Calculated properties

yttrium iodide [P-31m, #162] / PBE+D3(BJ) / theoretical density 4.729 g/cm³ / average nearest-neighbor distance 3.018 angstrom / cell length a 7.423 angstrom / c-axis lattice parameter 6.910 angstrom / Y-site bond length averaged over the 6 nearest neighbours 3.018 angstrom [expt.: YI3 (trigonal, R-3): density = 4.62 g/cm³]
CdHgZn2S4 [P3m1, #156], +1% biaxial strain in the (10-10) plane / HSE06@PBE / theoretical smallest valence-to-conduction band gap at the same k-point 1.714 eV
TaNbO5 [Pm, #6] / PBEsol / minimum distance from O to its nearest neighbors 1.868 angstrom / largest O–ligand distance in the first coordination shell 2.160 angstrom
LiZn2Pt [Fm-3m, #225] / SevenNet-0 (machine-learned potential) / volume per atom 14 Å³ per atom